Computed values

Within hybrid DFT (HSE06), Mg2SiO4 in Fd-3m (-1.2% biaxial strain in the (001) plane) is found to have a calculated E<sub>gap</sub> of 7.14 eV. Measurements on unstrained Mg2SiO4 (forsterite, Pnma) find a band gap of 7.8 eV.
Cu<sub>2</sub>SiO<sub>4</sub> in I-42d was studied in r2SCAN+D4, where its volume equals 11.2 Å³/atom.
WNi<sub>3</sub> intermetallic in I4/mmm was studied in MACE-MPA-0 (machine-learned potential) (remark: without LO-TO splitting), where its ω<sub>max</sub>(Γ) equals 238 cm⁻¹.
indium sulfide (In<sub>2</sub>S) in P-3m1 was studied in MS2 (remark: doubtful), where its near-Fermi-level density of states (DOS, window half-width ≈ 0.4 eV) equals 0.335 states/eV per atom.